Calculated properties

| formula | case | method | remark | O-H bond length (min) [Å] | length of the longest oxygen–hydrogen bond [Å] | O–Hf bond length [Å] | H···O distance of the donated hydrogen bond [Å] |
|---|---|---|---|---|---|---|---|
| a-HfO2 with OH coverage of 6.7 nm⁻² | surface O atom (bonded to 2 H and Hf; donating an H bond to O; 0.1 Å below the adsorbate-free surface's top heavy atom) beside reacted SiMeCl3 (split into CH3Cl2Si (on O) and Cl (on Hf)), adsorption density 0.84 nm⁻² | r²SCAN+rVV10 | one small patch, and a learned potential made the glass; other products may be lower | 0.96 | 1.00 | 2.27 | 1.66 |